Calculated properties

fcc Pd, under 1.5 GPa pressure by revPBE → density of states within about 0.2 eV of the Fermi energy 2.169 states/eV per atom, ⟨v_F⟩ 2.892 10⁵ m/s
Ta₂NbSi₆ (#21), biaxial ε_∥ = +3%, (001) plane by r2SCAN → density of states within about 0.2 eV of the Fermi energy 0.320 states/eV per atom, E(ε) − E(0) 31.80 meV per atom, average in-plane stress (tensile positive) 11.04 GPa